Simulation summary

[r²SCAN-D4//ωB97X-D3(BJ)] gas-phase ligand exchange Pt(CH3)3Cp + AlH3 → PtH(CH3)2Cp + AlH2(CH3) (remark: not checked against measurements): relative enthalpy ΔH of the singlet TS in step 1 of 2 at 298 K (separated reactants as zero) = 21.4 kJ mol⁻¹
[DD-PBE0] substitutional nitrogen impurity (N_O) in amorphous InGaZnO₄, at an O site originally bonded to Ga at 1.93 Å, Zn at 1.95 Å, Ga at 1.97 Å, Fermi level at the conduction band minimum, against ½N2 and ½O2 (remark: a learned potential made the glass; not checked against measurements, and a related check on crystals missed; one site in one model): defect formation energy, q = -1 = 3.72 eV
[r²SCAN on HSE06 geometries] quartz (silica) in P3₂21, #154, Be-for-Si substitution (BeSi), charge -1, spin 1/2, about C1 symmetry, nucleus: Si with 4 O at 1.61 to 1.63 Å, 3.51 Å from the atom with the most spin (remark: the isotropic part lacks core polarization): Si-29 contact hyperfine constant = 17.0 MHz, b(²⁹Si) (A∥ = a + 2b) = -1.61 MHz
[r²SCAN-D4/SMD//B3LYP-D4] Al–N bond-breaking reaction of the AlN model cluster Al(OH)₂(H₂O)-NHAl(OH)₂(H₂O) with HO₂⁻ (O–O bond retained) in water, 3 further explicit waters, etchant at 1 mol/L, a path on which the metal first binds the new group (remark: this method missed its lab check; the metal has fewer neighbors than in many solids, so may react far more easily than its film; the metal may hold too few waters; ωB97M-V's barriers on metals are below measured ones; forms with a further bridge, which can be much lower, were left out): Gibbs free energy barrier at 25 °C (largest rise from the reactants or any preceding minimum) = 62.3 kJ mol⁻¹, per-bond log10 TST rate (rate in s⁻¹) for 1 M etchant at T = 25 °C = 1.9